Calculated properties

Calculations on a defect pair of N-site As and Ga-site Li in GaN (charge +1, spin 1/2, about C1 symmetry, nucleus: Ga with 4 N at 1.90 to 1.97 Å, 3.22 Å from the atom with the most spin) with PBEsol on HSE06 geometries (remark: a lower, rearranged state exists) yield a ⁶⁹Ga quadrupolar coupling constant CQ of -13.8 MHz and a spin-up minus spin-down electron count in the atom's Voronoi cell of -0.001 electrons.
With r2SCAN with a full core hole, we obtain for an O atom (neighbours In at 2.05 Å (which has 5 O), Zn at 2.16 Å (5 O), In at 2.18 Å (6 O), In at 2.22 Å (6 O)) in amorphous In-Zn oxide (In:Zn = 1:1) (defect-free, quenched sample 6, 1 eV broadening, energy scale calibrated to ZnO's measured peak) (remark: such values missed their lab check; a learned potential made the glass) an oxygen K-edge XAS onset (0.25 Mb cross-section threshold) of 531.51 eV, a centre of gravity of the oxygen K-edge X-ray absorption spectrum over 528–548 eV of 538.37 eV, an energy of the 1st of 4 peaks in the oxygen K-edge X-ray absorption spectrum of 533.4 eV, an E_peak (O K-edge XAS, 2nd of 4 peaks) of 537.9 eV, a hν at O K-edge XAS peak 3 of 4 of 540.9 eV and a position of the 4th of 4 absorption peaks at the O K edge of 546.3 eV.
Calculations on 2H-MoS2 (P63/mmc) with Nb on 3.12% of the Mo sites (5.8×10²⁰ cm⁻³) (bulk layered crystal, periodic array of neutral dopants, at the undoped r2SCAN+rVV10 lattice, no spin-orbit coupling) with LAK on r2SCAN+rVV10 geometries (remark: not checked against measurements) yield a ratio of doped to pristine band group velocity at the Fermi level, with supercell folding corrected for of 0.98, a band-unfolding weight on the Fermi surface of 86 %, a relative Nb weight in the band's Fermi-surface states of 4.5 % and a projected weight of the undoped band on the atom to be replaced, at the Fermi surface of 2.1 %.
Calculations on the band of the bend of CH bonded to two C and Ru (mixed with the C-C stretch of CH bonded to two C and Ru; the highest in wavenumber of 6 such; 2 modes per cell) at the reacting site after the step O-H* + RuCp2 → O-Ru(C5H5)* + CpH on hydroxylated monoclinic HfO2(-111), with 2.3 terminal OH and 2.3 bridging OH per nm² (1.3 nm² cell) with DFT (PBEsol) (remark: not checked against measurements; the product may have lower forms) yield an IR band intensity per simulation cell (electric field along the surface normal) of 0.3 km/mol.
Calculations on the reaction Si-O + HCl → Si-Cl + H-O of one molecule with one Si-O bond in non-crystalline HfSiO4 (for one representative 1.62 Å Si–O bond, attacked Si coordinated by 4 O, leaving O by 2 Si, Si–O–Si angle 138°) with PBE0-D3(BJ) on r2SCAN+rVV10 geometries (remark: barely checked against measurements; a learned potential made the glass; other bonds change too; probably about 0.2 eV too low, to judge by coupled cluster on molecules; the search is unsure in glasses with a metal; the attacked bond doesn't fully break) yield a TS energy (relative to the isolated molecule and bare glass) of 1.76 eV.
Calculations on the reaction ScCl3(py)(g) + e⁻ → ScCl3⁻(g) + C5H5N(g) (py: pyridine) with r2SCAN-D4//ωB97X-D3(BJ) (remark: not checked against measurements) yield a thermochemical threshold Eth(0 K) of -0.12 eV.
Calculations on a single Zr-for-Al substitution 2.1 Å under the mixed Al–Co termination of CoAl(110) with rev-vdW-DF2 (remark: this method missed its lab check on pure metals) yield a substitutional formation energy E_form (Zr supplied by solid zirconium, Al removed to solid aluminum) of 0.59 eV and a solute segregation energy (zero at the corresponding site 4.1 Å deep, negative where this site is more stable) of -0.28 eV.
Calculations on the band of the bend of OH bonded to Hf (one mode per cell) at the reacting site after the step O-HfCl(OH)2* + H2O → O-Hf(OH)3* + HCl (earlier: HfCl4 binds at O-H and loses Cl as HCl, then H2O replaces the grafted group's Cl with OH, releasing HCl (twice)) on hydroxylated (101) face of α-cristobalite SiO2 with 4.9 OH nm⁻² present as single silanols (cell area 1.6 nm²) with r2SCAN+rVV10 (remark: not checked against measurements; the product may have lower forms; less sure, as it couples to atoms that were held) yield an IR band intensity per simulation cell (electric field along the surface normal) of 15 km/mol.
Calculations on H_i near the o-Hf0.5Zr0.5O2(100)/a-Al2O3 interface (1.4 Å into the orthorhombic Hf0.5Zr0.5O2 from interface 1, bonded to 1 O + 1 Zr at charge +1, bonded to 2 Hf + 1 Zr at charge -2) with HISS (remark: one site in one model; a metastable level in HSE06; the H stays a proton, with its electrons on the stack's own atoms; the same calculation in HSE06 missed its lab check) yield a Fermi energy, from the orthorhombic Hf0.5Zr0.5O2 VBM, at which charge states +1 and 0 are equally stable of 6.15 eV and a Fermi energy, from the orthorhombic Hf0.5Zr0.5O2 VBM, at which charge states 0 and -1 are equally stable of 3.22 eV.
With r2SCAN+rVV10, we obtain for the band of the Al-O stretch of OH bonded to two Al (mixed with the Al-O stretch of OH bonded to two Al and Ru; one mode per cell) at the reacting site after the step O-H* + Ru(EtCp)2 → O-Ru(EtCp)* + EtCpH on hydroxylated α-Al2O3(0001) (15.3 bridging OH/nm²) (cell area 1.4 nm²) (remark: not checked against measurements; the product may have lower forms; less sure, as it couples to atoms that were held) an IR band intensity per simulation cell (electric field along the surface normal) of 0.0 km/mol.
Calculations on Cr substituting for Ti at the cation-centred (111) coherent twin boundary in cubic TiN [Fm-3m] with RPBE on r2SCAN geometries (remark: not checked against measurements) yield a segregation energy at the site closest to the fault plane (negative = bound) of 0.383 eV.
With DD-PBE0, we obtain for diffusion of the B interstitial or interstitialcy along the Σ5 (310)[001] symmetric tilt grain boundary in diamond-cubic Si (defect charge 0) (remark: not checked against measurements; a filled level lies in the conduction band, so the defect's own charge may not be the cell's; its electronic state is unsure) a defect formation energy difference ΔEf (segregated minus in bulk Si, negative if bound) of -0.96 eV.
Calculations on the etch step (*As)2(*AsCl)InCl → the surface without it + InCl(g) (InCl leaving; once the site has reacted with 1 Cl2) on bare InAs(110) (1.57 nm² cell) with RPBE//r2SCAN+rVV10 (remark: not checked against measurements; it's only for a move to another site; other bonds change too; the saddle covers only part of the step; the saddle may be that of another motion) yield an activation energy of 1.92 eV, a reverse barrier from the adsorbed products of 1.01 eV and an overall barrier height with desorption, max(Ej − Ei) for state j after state i of 1.92 eV.
With r2SCAN with HSE06 band edges, we obtain for Dy-site Au in C-type Dy2O3 (24d site, 6-fold O coordination, mean distance 2.28 Å) (remark: may be too deep) a ZPL position for electron capture by a center of charge -1 of 2.88 eV, a relaxation energy for electron capture in charge state -1 of 1.43 eV, a mean phonon energy of the q → q − 1 electron-capture transition with q = -1 of 48 meV, a lower limit of the Huang-Rhys parameter for electron capture at q = -1 of 29.8, a classical NMP barrier (e⁻ capture, initial charge state -1) of 0.37 eV and an emission bandwidth at 300 K for electron capture by a center of charge -1 of 0.72 eV.
Calculations on Au on Zn's site in wurtzite ZnO [P63mc] (charge +1, Au relaxed off the site) with DFT (PBEsol) yield a gold–oxygen separation (2 closest O atoms neighbouring Au or its initial position) of 2.00 Å and an Au–O distance (3rd to 4th nearest O among the neighbors of Au and of its initial site) of 2.33 Å.
With a mean-field microkinetic model on RPBE//rev-vdW-DF2 (worse than guessing on published processes), we obtain for thermal ALD of RuAl on Al/Ru-terminated RuAl(110) from Ru(C6H6)(chd), then Al(CH3CH(CH2)CH3)3 (doses: 10 Pa for 2 s then 100 Pa for 10 s, with 5 s purges, chd: 1,3-cyclohexadiene) (remark: this model missed its lab check; the model has no sink for the precursor's carbon, so any that stays limits growth; no growth of RuAl, with solid C favoured; that may be false, as this functional puts deposition too far uphill; not yet steady) a net Al growth per cycle at 200 °C of 0.0099 atoms/nm² and a net Ru growth per cycle at 200 °C of 0.00 atoms/nm².